Calculated properties

[r2SCAN+SOC] Ba2Pt2Al (R-3m), (11-20) surface, 6.5 Å film (remark: doubtful): density of states within about 0.2 eV of the Fermi energy = 0.649 states/eV per atom
[r²SCAN] SrLaAu3 (Cmcm): density of states within about 0.2 eV of the Fermi energy = 0.510 states/eV per atom